Simulation summary

Within DFT (r2SCAN), Pd5Sn (C2/m) (+3% biaxial strain in the (010) plane, other dimensions held) is found to have an average nearest-neighbor distance of 2.831 Å, a smallest first-neighbour distance of palladium of 2.824 Å and a longest Pd bond length in the first coordination shell of 2.905 Å.
KCaSb (potassium calcium antimonide) (#194) (on the lattice of KSrSb) was studied in DFT (r2SCAN), where its average nearest-neighbor distance equals 3.447 Å and its average of the 11 shortest interatomic distances from the Ca site equals 3.657 Å.